Relaxed structures from a DFT study of interstitial H in CdTe (F-43m)

They can include metastable forms and reference structures, such as a clean host or a free molecule. Learned potentials proposed many of the starting structures, and made any amorphous part.

A periodic cell (Cd108HTe108, net moment 1 μB), relaxed in HSE06:
217
Lattice="0 0 19.6721 0 19.6724 0 -19.6724 0 0" pbc="T T T"
Cd -9.834 3.279 -0.002
Cd -6.559 6.559 0
Cd -16.394 9.838 -0.002
Cd -3.281 9.837 -0.001
Cd -13.113 13.113 0
Cd -0.007 13.114 0.007
Cd -9.835 16.391 -0.001
Cd -6.558 19.665 0.007
H -0.886 18.768 0.905
Te -11.473 1.64 1.64
Te -4.913 1.645 1.633
Te -17.958 1.716 1.636
Te -14.723 4.95 1.648
Te -8.197 4.919 1.639
Te -1.635 4.928 1.636
Te -18.032 8.2 1.64
Te -11.475 8.197 1.647
Te -4.919 8.197 1.64
Te -14.754 11.475 1.639
Te -1.644 11.475 1.644
Te -18.028 14.761 1.633
Te -11.475 14.753 1.64
Te -14.745 18.037 1.636
Te -8.197 18.028 1.644
Te -8.229 11.443 1.653
Te -4.998 14.673 1.658
Te -2.036 17.638 2.035
Cd -16.385 0.01 3.261
Cd -9.836 0.001 3.281
Cd -19.663 3.29 3.262
Cd -13.113 3.277 3.28
Cd -6.558 3.281 3.276
Cd -16.396 6.56 3.28
Cd -9.838 6.553 3.281
Cd -3.28 6.56 3.28
Cd -13.119 9.836 3.281
Cd -6.564 9.825 3.285
Cd 0 9.837 3.281
Cd -16.393 13.116 3.275
Cd -9.848 13.109 3.284
Cd -3.292 13.099 3.292
Cd -13.113 16.393 3.279
Cd -6.573 16.381 3.292
Cd -3.398 0.041 3.399
Cd -19.634 16.274 3.399
Te -14.751 1.638 4.921
Te -8.199 1.643 4.92
Te -1.632 1.645 4.913
Te -18.034 4.921 4.921
Te -11.477 4.918 4.92
Te -4.917 4.917 4.917
Te -14.754 8.195 4.92
Te -8.202 8.188 4.925
Te -1.64 8.197 4.92
Te -18.028 11.473 4.919
Te -11.484 11.471 4.925
Te -4.931 11.459 4.931
Te -8.213 14.741 4.931
Te -14.756 14.755 4.917
Te -18.028 18.04 4.912
Te -11.475 18.032 4.919
Te -1.657 14.671 5.001
Te -4.998 18.014 4.999
Cd -13.113 0 6.559
Cd -6.613 0.007 6.613
Cd -16.394 3.278 6.555
Cd -9.838 3.281 6.556
Cd -3.276 3.281 6.557
Cd -13.115 6.557 6.557
Cd -6.56 6.55 6.56
Cd 0 6.56 6.56
Cd -16.391 9.834 6.556
Cd -9.84 9.832 6.56
Cd -3.285 9.824 6.563
Cd -19.664 13.058 6.614
Cd -13.122 13.112 6.56
Cd -6.567 13.106 6.566
Cd -16.392 16.397 6.556
Cd -9.848 16.387 6.563
Cd -3.291 16.38 6.573
Cd -0.007 19.666 6.558
Te -18.036 1.636 8.192
Te -11.475 1.641 8.196
Te -4.919 1.643 8.199
Te -14.754 4.918 8.193
Te -8.199 4.915 8.199
Te -1.639 4.919 8.197
Te -18.031 8.197 8.196
Te -11.478 8.194 8.2
Te -4.925 8.188 8.202
Te -1.653 11.442 8.23
Te -14.757 11.473 8.199
Te -8.204 11.468 8.205
Te -11.484 14.747 8.202
Te -4.931 14.741 8.213
Te -18.028 14.753 8.199
Te -14.754 18.033 8.197
Te -8.23 18.019 8.229
Te -1.644 18.028 8.196
Cd -16.393 0.002 9.834
Cd -3.281 0.001 9.834
Cd -13.112 3.284 9.831
Cd -6.556 3.281 9.838
Cd 0.001 3.279 9.834
Cd -16.389 6.56 9.83
Cd -9.836 6.558 9.836
Cd -3.281 6.553 9.837
Cd -13.115 9.837 9.836
Cd -6.56 9.832 9.84
Cd -16.391 13.116 9.838
Cd -9.84 13.113 9.84
Cd -3.285 13.109 9.848
Cd -13.119 16.391 9.837
Cd -6.564 16.388 9.848
Cd 0 16.391 9.835
Cd -9.851 0.007 9.851
Cd -19.665 9.821 9.851
Te -14.749 1.642 11.467
Te -8.196 1.641 11.475
Te -1.639 1.64 11.472
Te -18.03 4.923 11.466
Te -11.474 4.918 11.474
Te -4.92 4.917 11.477
Te -14.753 8.198 11.474
Te -8.199 8.194 11.479
Te -1.647 8.196 11.476
Te -18.031 11.476 11.475
Te -11.478 11.473 11.479
Te -4.925 11.47 11.484
Te -8.202 14.747 11.484
Te -14.754 14.752 11.477
Te -1.639 14.753 11.475
Te -18.032 18.033 11.472
Te -11.475 18.025 11.475
Te -4.919 18.033 11.475
Cd -19.664 0.008 13.109
Cd -13.099 0.009 13.099
Cd -6.559 0 13.113
Cd -16.383 3.289 13.1
Cd -9.83 3.283 13.112
Cd -3.28 3.276 13.112
Cd -19.663 6.573 13.1
Cd -13.11 6.562 13.11
Cd -6.557 6.557 13.115
Cd -16.389 9.842 13.112
Cd -9.836 9.837 13.115
Cd -3.281 9.835 13.119
Cd -13.115 13.115 13.115
Cd -6.56 13.113 13.122
Cd 0 13.113 13.113
Cd -16.396 16.392 13.112
Cd -9.838 16.391 13.119
Cd -3.28 16.393 13.112
Te -11.466 1.642 14.749
Te -18.019 1.652 14.737
Te -14.748 4.924 14.748
Te -1.647 4.948 14.724
Te -18.03 8.206 14.749
Te -14.723 18.024 14.722
Te -1.635 18.037 14.744
Te -4.92 1.637 14.752
Te -8.192 4.917 14.755
Te -11.474 8.198 14.754
Te -4.919 8.195 14.755
Te -14.755 11.48 14.755
Te -8.199 11.473 14.758
Te -1.639 11.475 14.754
Te -18.034 14.752 14.751
Te -11.477 14.752 14.755
Te -4.917 14.756 14.756
Te -8.197 18.033 14.754
Cd -16.338 0.017 16.337
Cd -19.655 3.333 16.339
Cd -9.834 0.001 16.393
Cd -3.261 0.009 16.384
Cd -13.1 3.289 16.383
Cd -6.555 3.277 16.395
Cd -16.383 6.572 16.383
Cd -9.83 6.56 16.389
Cd -3.28 6.559 16.396
Cd -13.112 9.842 16.389
Cd -6.556 9.834 16.391
Cd 0.001 9.838 16.394
Cd -16.395 13.118 16.395
Cd -9.838 13.117 16.391
Cd -3.275 13.116 16.392
Cd -19.663 16.412 16.383
Cd -13.113 16.392 16.396
Cd -6.557 16.397 16.392
Te -8.192 1.636 18.036
Te -14.737 1.653 18.019
Te -1.635 1.712 17.96
Te -18.019 4.935 18.02
Te -11.466 4.923 18.03
Te -4.92 4.92 18.035
Te -14.749 8.206 18.03
Te -8.195 8.197 18.031
Te -1.639 8.199 18.032
Te -18.036 11.48 18.036
Te -11.475 11.476 18.031
Te -4.919 11.473 18.029
Te -14.752 14.752 18.035
Te -8.198 14.753 18.029
Te -1.631 14.76 18.027
Te -17.958 18.037 17.957
Te -11.473 18.033 18.032
Te -4.912 18.04 18.027
Cd -19.5 0.17 19.503
Cd -3.398 16.274 19.631
Cd -13.111 0.008 19.664
Cd -16.338 3.335 19.655
Cd -3.261 3.288 19.664
Cd -19.664 6.562 19.664
Cd -13.099 6.573 19.663
Cd -9.851 9.821 19.665
Cd -6.613 13.059 19.665
Cd -16.386 16.412 19.663

A periodic cell (Cd108HTe108, charge +1), relaxed in HSE06:
217
Lattice="0 0 19.6721 0 19.6724 0 -19.6724 0 0" pbc="T T T"
Cd -6.583 -0.002 0.001
Cd -3.286 3.326 0.028
Cd -0.002 13.09 0.002
Cd -16.346 16.387 0.029
H -0.943 18.732 0.939
Te -11.47 1.644 1.639
Te -4.932 1.654 1.627
Te -8.2 4.925 1.636
Te -1.637 4.951 1.637
Te -18.028 8.201 1.639
Te -11.472 8.2 1.642
Te -4.922 8.2 1.637
Te -14.747 11.472 1.636
Te -8.21 11.462 1.645
Te -1.64 11.467 1.64
Te -18.018 14.74 1.627
Te -11.472 14.75 1.637
Te -14.72 18.035 1.637
Te -8.205 18.032 1.64
Te -17.979 1.693 1.679
Te -14.727 4.945 1.653
Te -4.959 14.713 1.662
Te -1.902 17.77 1.902
Cd -9.84 0.004 3.283
Cd -13.104 3.28 3.283
Cd -6.573 3.297 3.285
Cd -0.029 3.326 3.285
Cd -16.393 6.568 3.283
Cd -9.838 6.56 3.281
Cd -3.291 6.577 3.29
Cd -19.668 9.832 3.283
Cd -13.112 9.834 3.281
Cd -6.565 9.83 3.282
Cd -16.376 13.099 3.285
Cd -9.843 13.107 3.282
Cd -3.285 13.081 3.285
Cd -13.095 16.382 3.291
Cd -6.592 16.388 3.285
Cd -16.346 19.644 3.285
Cd -3.412 0.109 3.412
Cd -19.563 16.261 3.411
Te -14.751 1.642 4.919
Te -8.197 1.642 4.918
Te -1.626 1.653 4.932
Te -18.029 4.921 4.919
Te -11.473 4.92 4.921
Te -4.918 4.92 4.918
Te -14.752 8.199 4.921
Te -8.199 8.194 4.922
Te -1.637 8.2 4.922
Te -18.03 11.474 4.919
Te -11.478 11.472 4.922
Te -4.926 11.465 4.927
Te -8.207 14.745 4.927
Te -14.752 14.754 4.919
Te -18.018 18.045 4.932
Te -11.472 18.035 4.922
Te -1.661 14.714 4.958
Te -4.958 18.01 4.959
Cd -13.109 0.003 6.561
Cd -6.589 0.01 6.589
Cd -0.002 -0.002 6.582
Cd -16.392 3.281 6.561
Cd -9.837 3.283 6.56
Cd -3.285 3.297 6.573
Cd -19.67 6.563 6.561
Cd -13.113 6.559 6.559
Cd -6.562 6.558 6.562
Cd -16.39 9.836 6.561
Cd -9.838 9.834 6.561
Cd -3.282 9.83 6.565
Cd -19.662 13.084 6.589
Cd -13.114 13.11 6.562
Cd -6.564 13.108 6.564
Cd -16.376 16.387 6.573
Cd -9.843 16.39 6.565
Cd -3.285 16.388 6.591
Te -18.031 1.641 8.199
Te -11.475 1.642 8.197
Te -4.918 1.642 8.197
Te -14.754 4.918 8.194
Te -8.198 4.918 8.198
Te -1.636 4.924 8.2
Te -18.029 8.197 8.197
Te -11.476 8.196 8.198
Te -4.922 8.194 8.199
Te -14.754 11.474 8.198
Te -8.2 11.472 8.2
Te -1.645 11.462 8.21
Te -4.926 14.745 8.208
Te -18.03 14.754 8.198
Te -11.478 14.75 8.2
Te -14.747 18.036 8.2
Te -8.21 18.027 8.21
Te -1.64 18.032 8.205
Cd -16.387 0.002 9.836
Cd -9.841 0.006 9.841
Cd -3.284 0.004 9.839
Cd -19.67 3.286 9.836
Cd -13.113 3.284 9.834
Cd -6.561 3.283 9.836
Cd -16.389 6.559 9.834
Cd -9.837 6.559 9.837
Cd -3.281 6.56 9.838
Cd -19.667 9.831 9.841
Cd -13.114 9.835 9.837
Cd -6.561 9.834 9.838
Cd -16.39 13.112 9.837
Cd -9.838 13.112 9.838
Cd -3.282 13.108 9.842
Cd -19.668 16.389 9.84
Cd -13.112 16.391 9.838
Cd -6.565 16.39 9.842
Te -14.752 1.643 11.473
Te -8.197 1.643 11.475
Te -1.639 1.644 11.471
Te -18.029 4.92 11.473
Te -11.475 4.919 11.475
Te -4.921 4.92 11.473
Te -14.753 8.197 11.475
Te -8.198 8.196 11.476
Te -1.642 8.2 11.472
Te -18.029 11.475 11.475
Te -11.476 11.474 11.476
Te -4.922 11.473 11.478
Te -14.752 14.751 11.473
Te -8.199 14.75 11.478
Te -1.637 14.75 11.472
Te -18.028 18.033 11.471
Te -11.472 18.03 11.472
Te -4.922 18.035 11.472
Cd -19.658 0.015 13.094
Cd -13.099 0.01 13.099
Cd -6.562 0.003 13.109
Cd -16.386 3.286 13.109
Cd -9.835 3.284 13.112
Cd -3.283 3.28 13.103
Cd -19.662 6.574 13.098
Cd -13.112 6.561 13.111
Cd -6.559 6.56 13.113
Cd -16.389 9.838 13.113
Cd -9.837 9.836 13.113
Cd -3.281 9.834 13.112
Cd -19.67 13.111 13.109
Cd -13.113 13.113 13.113
Cd -6.562 13.111 13.114
Cd -16.393 16.389 13.104
Cd -9.838 16.391 13.112
Cd -3.291 16.382 13.095
Te -1.653 4.945 14.727
Te -1.636 11.473 14.748
Te -14.727 18.02 14.727
Te -8.2 18.036 14.747
Te -1.637 18.035 14.721
Te -18.029 1.643 14.754
Te -11.473 1.643 14.752
Te -4.919 1.643 14.751
Te -14.752 4.92 14.752
Te -8.194 4.919 14.753
Te -18.029 8.199 14.752
Te -11.475 8.197 14.753
Te -4.921 8.199 14.752
Te -14.754 11.478 14.754
Te -8.198 11.474 14.754
Te -18.029 14.753 14.751
Te -11.473 14.751 14.752
Te -4.918 14.754 14.752
Cd -16.337 0.002 16.336
Cd -19.67 3.336 16.336
Cd -0.029 16.387 16.346
Cd -3.286 19.644 16.346
Cd -9.836 0.002 16.386
Cd -13.109 3.286 16.386
Cd -6.562 3.281 16.391
Cd -16.386 6.564 16.386
Cd -9.835 6.56 16.388
Cd -3.283 6.569 16.392
Cd -19.67 9.836 16.386
Cd -13.113 9.838 16.388
Cd -6.561 9.836 16.389
Cd -16.392 13.111 16.391
Cd -9.837 13.112 16.389
Cd -3.285 13.099 16.376
Cd -13.104 16.389 16.392
Cd -6.573 16.387 16.375
Te -14.754 1.643 18.029
Te -8.199 1.641 18.031
Te -1.68 1.694 17.978
Te -18.029 4.918 18.029
Te -11.473 4.92 18.029
Te -4.919 4.921 18.029
Te -14.752 8.199 18.029
Te -8.197 8.197 18.029
Te -1.639 8.202 18.028
Te -18.031 11.473 18.031
Te -11.475 11.475 18.03
Te -4.918 11.475 18.03
Te -1.626 14.74 18.019
Te -14.751 14.753 18.03
Te -8.197 14.754 18.03
Te -17.979 17.993 17.979
Te -11.47 18.033 18.028
Te -4.932 18.046 18.018
Cd -19.231 0.442 19.23
Cd -3.412 16.26 19.563
Cd -13.095 0.015 19.657
Cd -16.337 3.336 19.669
Cd -9.836 3.286 19.67
Cd -19.658 6.578 19.657
Cd -13.099 6.574 19.662
Cd -6.562 6.563 19.669
Cd -16.387 9.836 19.67
Cd -9.841 9.831 19.666
Cd -3.284 9.833 19.668
Cd -13.109 13.111 19.669
Cd -6.589 13.083 19.662
Cd -9.84 16.389 19.668

A periodic cell (Cd108HTe108, net moment 1 μB), relaxed in HSE06:
217
Lattice="0 0 19.6721 0 19.6724 0 -19.6724 0 0" pbc="T T T"
Cd -6.559 0.001 -0.001
Cd -16.395 3.272 0.006
Cd -9.836 3.276 0
Cd -19.666 6.557 -0.001
Cd -13.111 6.553 0
Cd -3.277 9.831 -0.002
Cd -16.403 16.377 0.012
Cd -19.668 19.655 0.017
Cd -13.121 19.665 0.008
Te -18.032 1.633 1.649
Te -11.474 1.637 1.639
Te -4.93 1.661 1.63
Te -14.75 4.914 1.64
Te -8.198 4.922 1.635
Te -1.634 4.919 1.639
Te -18.024 8.194 1.638
Te -11.466 8.19 1.636
Te -4.914 8.195 1.64
Te -14.73 11.459 1.633
Te -8.195 11.472 1.641
Te -1.637 11.467 1.64
Te -17.995 14.677 1.624
Te -4.925 14.744 1.641
Te -11.471 14.754 1.64
Te -14.763 18.027 1.645
Te -8.196 18.035 1.637
Te -1.762 18.068 1.604
H -18.883 17.815 1.859
Cd -19.549 16.486 3.186
Cd -9.834 0.002 3.28
Cd -3.328 0.051 3.319
Cd -19.666 3.283 3.278
Cd -13.107 3.281 3.281
Cd -6.564 3.292 3.281
Cd -16.386 6.556 3.28
Cd -9.825 6.564 3.282
Cd -3.273 6.559 3.279
Cd -19.663 9.833 3.277
Cd -13.099 9.826 3.281
Cd -6.538 9.85 3.28
Cd -16.36 13.077 3.294
Cd -9.832 13.116 3.279
Cd -3.237 13.147 3.279
Cd -13.114 16.395 3.278
Cd -6.558 16.398 3.274
Cd -16.403 19.66 3.295
Te -1.563 14.833 4.84
Te -14.746 1.641 4.916
Te -8.193 1.641 4.919
Te -1.63 1.645 4.929
Te -18.026 4.918 4.92
Te -11.465 4.922 4.918
Te -4.912 4.919 4.919
Te -14.747 8.196 4.92
Te -8.18 8.205 4.916
Te -1.632 8.197 4.918
Te -18.027 11.467 4.924
Te -11.466 11.473 4.919
Te -4.89 11.497 4.907
Te -14.743 14.749 4.923
Te -8.191 14.755 4.917
Te -11.471 18.032 4.918
Te -4.925 18.031 4.928
Te -17.995 18.048 4.996
Cd -19.669 13.154 6.518
Cd -3.237 16.393 6.525
Cd -13.107 0.006 6.556
Cd -6.561 0.003 6.567
Cd 0.001 0.014 6.589
Cd -16.381 3.28 6.556
Cd -9.829 3.283 6.559
Cd -3.274 3.284 6.563
Cd -19.666 6.558 6.557
Cd -13.106 6.559 6.559
Cd -6.548 6.564 6.558
Cd -16.386 9.832 6.564
Cd -9.823 9.839 6.557
Cd -3.267 9.848 6.552
Cd -13.103 13.112 6.56
Cd -6.541 13.121 6.551
Cd -16.359 16.378 6.595
Cd -9.832 16.393 6.556
Te -11.466 1.642 8.198
Te -4.914 1.641 8.199
Te -18.02 1.653 8.209
Te -14.745 4.921 8.198
Te -8.187 4.923 8.195
Te -1.632 4.921 8.2
Te -18.027 8.195 8.2
Te -11.464 8.199 8.195
Te -4.905 8.206 8.191
Te -14.745 11.473 8.199
Te -8.181 11.481 8.191
Te -1.621 11.5 8.172
Te -18.027 14.748 8.205
Te -11.466 14.753 8.199
Te -4.89 14.765 8.175
Te -14.73 18.039 8.213
Te -8.195 18.031 8.2
Te -1.637 18.033 8.205
Cd -16.384 0.002 9.841
Cd -9.831 0.002 9.839
Cd -3.277 0.002 9.841
Cd -19.667 3.286 9.843
Cd -13.107 3.281 9.837
Cd -6.551 3.283 9.836
Cd -16.386 6.558 9.838
Cd -9.828 6.56 9.836
Cd -3.272 6.565 9.834
Cd -13.104 9.836 9.836
Cd -6.547 9.84 9.832
Cd -19.668 9.852 9.82
Cd -16.386 13.108 9.84
Cd -9.823 13.115 9.833
Cd -3.267 13.12 9.824
Cd -19.663 16.395 9.839
Cd -13.099 16.391 9.846
Cd -6.538 16.392 9.822
Te -14.745 1.642 11.479
Te -8.19 1.643 11.476
Te -1.634 1.64 11.476
Te -18.024 4.921 11.48
Te -11.467 4.92 11.475
Te -4.91 4.923 11.473
Te -14.744 8.197 11.475
Te -8.186 8.2 11.472
Te -1.629 8.207 11.465
Te -18.027 11.472 11.477
Te -11.464 11.477 11.473
Te -4.905 11.481 11.466
Te -14.747 14.752 11.476
Te -8.18 14.756 11.467
Te -1.632 14.754 11.475
Te -18.024 18.034 11.478
Te -11.466 18.036 11.482
Te -4.914 18.032 11.477
Cd -19.666 0.001 13.115
Cd -13.111 0 13.119
Cd -6.553 0.002 13.114
Cd -16.388 3.278 13.118
Cd -9.831 3.279 13.116
Cd -3.273 3.283 13.113
Cd -19.669 6.564 13.108
Cd -13.108 6.556 13.115
Cd -6.551 6.559 13.113
Cd -16.386 9.834 13.114
Cd -9.828 9.836 13.112
Cd -3.272 9.838 13.107
Cd -19.666 13.115 13.114
Cd -13.106 13.113 13.113
Cd -6.548 13.115 13.108
Cd -16.386 16.392 13.116
Cd -9.825 16.39 13.108
Cd -3.273 16.393 13.113
Te -4.91 8.199 14.749
Te -8.187 11.477 14.749
Te -11.465 14.754 14.75
Te -8.198 18.037 14.749
Te -18.027 1.638 14.757
Te -11.471 1.641 14.756
Te -4.912 1.642 14.752
Te -14.747 4.916 14.755
Te -8.19 4.92 14.752
Te -1.632 4.922 14.75
Te -18.024 8.192 14.751
Te -11.467 8.197 14.752
Te -14.745 11.474 14.751
Te -1.632 11.472 14.751
Te -18.026 14.752 14.754
Te -4.912 14.753 14.752
Te -14.75 18.032 14.757
Te -1.634 18.033 14.753
Cd -9.836 0 16.395
Cd -3.267 0.009 16.39
Cd -19.669 3.281 16.391
Cd -13.114 3.275 16.397
Cd -6.552 3.281 16.391
Cd -16.388 6.554 16.394
Cd -9.831 6.556 16.392
Cd -3.273 6.559 16.389
Cd -19.667 9.829 16.386
Cd -13.107 9.835 16.391
Cd -6.551 9.836 16.389
Cd -16.381 13.116 16.392
Cd -9.829 13.113 16.389
Cd -3.274 13.109 16.388
Cd -19.666 16.394 16.389
Cd -13.107 16.391 16.391
Cd -6.564 16.391 16.38
Cd -16.395 19.666 16.4
Te -14.753 1.635 18.037
Te -8.194 1.642 18.03
Te -1.626 1.638 18.034
Te -18.027 4.915 18.034
Te -11.471 4.916 18.031
Te -4.912 4.92 18.03
Te -14.745 8.193 18.03
Te -8.19 8.196 18.029
Te -1.633 8.196 18.032
Te -18.02 11.463 18.019
Te -11.466 11.474 18.03
Te -4.914 11.473 18.031
Te -1.63 14.743 18.027
Te -14.746 14.756 18.031
Te -8.193 14.753 18.031
Te -18.032 18.023 18.039
Te -11.474 18.033 18.035
Te -4.93 18.043 18.011
Cd -3.328 16.353 19.62
Cd -3.267 3.282 19.663
Cd -6.553 6.558 19.67
Cd -16.384 9.831 19.67
Cd -9.831 9.833 19.67
Cd -13.107 13.116 19.666
Cd -6.561 13.105 19.669
Cd 0.001 13.083 19.658
Cd -9.834 16.392 19.67

A periodic cell (Cd108HTe108, charge -1), relaxed in HSE06:
217
Lattice="0 0 19.6721 0 19.6724 0 -19.6724 0 0" pbc="T T T"
Cd -6.572 -0.002 0.001
Cd -0.016 6.549 0.004
Cd -3.298 9.837 0.002
Cd -6.593 13.097 0.002
Cd -13.15 19.66 0.012
Cd -19.298 19.227 0.444
Te -11.497 1.641 1.636
Te -4.967 1.684 1.622
Te -14.756 4.936 1.642
Te -8.228 4.931 1.632
Te -1.678 4.92 1.627
Te -18.051 8.198 1.638
Te -11.486 8.198 1.638
Te -4.942 8.198 1.638
Te -14.757 11.461 1.634
Te -8.229 11.465 1.644
Te -1.679 11.477 1.649
Te -18.002 14.647 1.578
Te -11.497 14.755 1.639
H -18.264 18.044 1.628
Te -14.798 18.035 1.637
Te -8.221 18.034 1.638
Te -1.929 18.032 1.64
Te -18.002 1.75 1.696
Te -4.968 14.71 1.655
Cd -19.278 16.86 2.812
Cd -16.425 0.027 3.3
Cd -9.857 0.004 3.279
Cd -3.408 0.042 3.319
Cd -13.12 3.293 3.283
Cd -6.593 3.299 3.274
Cd -0.044 3.318 3.296
Cd -16.413 6.56 3.28
Cd -9.843 6.576 3.283
Cd -3.298 6.56 3.273
Cd -13.128 9.831 3.279
Cd -0.016 9.849 3.271
Cd -6.552 9.862 3.281
Cd -16.403 13.081 3.294
Cd -9.858 13.121 3.28
Cd -3.211 13.208 3.342
Cd -13.15 16.41 3.261
Cd -6.572 16.398 3.274
Te -1.494 14.914 4.757
Te -8.217 1.644 4.92
Te -1.674 1.642 4.917
Te -14.738 1.659 4.934
Te -18.05 4.935 4.937
Te -11.479 4.934 4.922
Te -4.941 4.925 4.919
Te -14.773 8.201 4.923
Te -8.198 8.214 4.918
Te -1.659 8.202 4.914
Te -18.067 11.479 4.934
Te -11.495 11.475 4.92
Te -4.905 11.507 4.903
Te -14.774 14.757 4.915
Te -8.216 14.752 4.92
Te -11.497 18.033 4.917
Te -4.968 18.017 4.962
Te -18.002 18.094 5.025
Cd -0.094 13.198 6.474
Cd -3.211 16.33 6.464
Cd -13.121 0.007 6.567
Cd -0.047 0.021 6.592
Cd -16.403 3.28 6.555
Cd -9.85 3.284 6.56
Cd -3.3 3.281 6.556
Cd -13.132 6.564 6.559
Cd -6.57 6.566 6.56
Cd -0.024 6.571 6.563
Cd -16.422 9.843 6.556
Cd -9.847 9.843 6.556
Cd -3.293 9.854 6.551
Cd -13.139 13.121 6.551
Cd -6.556 13.121 6.551
Cd -16.403 16.378 6.591
Cd -9.858 16.392 6.551
Cd -6.593 19.67 6.575
Te -11.479 1.646 8.21
Te -4.941 1.643 8.2
Te -18.051 1.66 8.21
Te -14.768 4.926 8.202
Te -8.208 4.924 8.2
Te -1.661 4.923 8.199
Te -18.051 8.202 8.203
Te -11.486 8.202 8.196
Te -4.927 8.205 8.195
Te -14.772 11.477 8.195
Te -8.204 11.481 8.191
Te -1.645 11.5 8.172
Te -18.067 14.738 8.193
Te -11.495 14.752 8.196
Te -4.905 14.769 8.165
Te -14.757 18.038 8.211
Te -8.229 18.028 8.207
Te -1.679 18.023 8.195
Cd -16.414 0.005 9.835
Cd -13.131 3.284 9.838
Cd -6.569 3.284 9.842
Cd -0.023 3.287 9.846
Cd -16.412 6.563 9.837
Cd -9.85 6.561 9.836
Cd -3.296 6.562 9.838
Cd -13.131 9.841 9.831
Cd -6.57 9.84 9.832
Cd -0.028 9.851 9.821
Cd -16.422 13.116 9.828
Cd -9.847 13.116 9.828
Cd -3.293 13.121 9.817
Cd -13.128 16.393 9.841
Cd -6.552 16.391 9.81
Cd -0.016 16.401 9.823
Cd -3.298 19.67 9.835
Cd -9.843 0.008 9.851
Te -14.773 1.647 11.476
Te -8.198 1.642 11.49
Te -1.659 1.638 11.477
Te -18.051 4.927 11.477
Te -11.486 4.92 11.478
Te -4.927 4.918 11.482
Te -14.765 8.198 11.474
Te -8.207 8.198 11.474
Te -1.651 8.197 11.475
Te -18.051 11.469 11.47
Te -11.486 11.476 11.47
Te -4.927 11.477 11.467
Te -14.773 14.749 11.47
Te -8.198 14.754 11.458
Te -1.659 14.758 11.469
Te -18.051 18.034 11.473
Te -11.486 18.034 11.474
Te -4.942 18.034 11.474
Cd -13.128 0.004 13.105
Cd -6.551 0.006 13.138
Cd -16.421 3.281 13.117
Cd -9.847 3.28 13.119
Cd -3.292 3.275 13.131
Cd -0.028 6.545 13.127
Cd -13.13 6.556 13.116
Cd -6.57 6.556 13.116
Cd -16.412 9.835 13.109
Cd -9.85 9.836 13.111
Cd -3.296 9.834 13.11
Cd -13.132 13.113 13.108
Cd -6.57 13.112 13.106
Cd -0.024 13.109 13.101
Cd -16.413 16.392 13.112
Cd -9.843 16.389 13.096
Cd -3.298 16.399 13.112
Cd -0.016 19.668 13.123
Te -18.051 8.194 14.745
Te -14.768 11.47 14.746
Te -8.208 11.472 14.748
Te -1.661 11.473 14.749
Te -18.05 14.735 14.737
Te -11.479 14.75 14.737
Te -4.941 14.753 14.747
Te -14.756 18.03 14.735
Te -8.228 18.04 14.741
Te -11.494 1.644 14.751
Te -4.902 1.626 14.785
Te -18.066 1.658 14.753
Te -14.772 4.92 14.752
Te -8.203 4.914 14.758
Te -1.644 4.894 14.778
Te -11.486 8.194 14.752
Te -4.927 8.19 14.754
Te -1.678 18.045 14.752
Cd -16.402 0.018 16.354
Cd -9.858 0.005 16.396
Cd -13.139 3.276 16.396
Cd -6.555 3.275 16.396
Cd -3.292 6.541 16.397
Cd -16.421 6.554 16.39
Cd -9.847 6.553 16.391
Cd -13.131 9.833 16.388
Cd -6.569 9.83 16.388
Cd -0.023 9.826 16.385
Cd -16.403 13.116 16.392
Cd -9.85 13.112 16.387
Cd -3.3 13.116 16.391
Cd -13.12 16.389 16.379
Cd -6.593 16.398 16.372
Cd -0.044 16.376 16.354
Cd -3.21 0.063 16.484
Cd -0.089 3.198 16.474
Te -18.002 17.976 17.922
Te -14.775 1.64 18.032
Te -8.215 1.643 18.028
Te -18.066 4.919 18.013
Te -11.494 4.921 18.027
Te -4.902 4.887 18.046
Te -14.773 8.196 18.025
Te -8.198 8.181 18.03
Te -1.659 8.194 18.034
Te -18.051 11.462 18.012
Te -11.479 11.462 18.026
Te -4.941 11.471 18.029
Te -14.738 14.738 18.012
Te -8.217 14.752 18.028
Te -1.674 14.755 18.029
Te -11.497 18.036 18.031
Te -4.967 18.05 17.988
Te -1.491 1.48 18.191
Cd -3.21 3.188 19.609
Cd -16.424 16.372 19.645
Cd -3.408 16.353 19.63
Cd -16.402 3.318 19.654
Cd -9.858 3.276 19.667
Cd -6.551 6.534 19.666
Cd -13.128 6.567 19.668
Cd -16.414 9.837 19.667
Cd -9.843 9.821 19.664
Cd -13.121 13.105 19.664
Cd -0.047 13.08 19.651
Cd -9.857 16.393 19.668
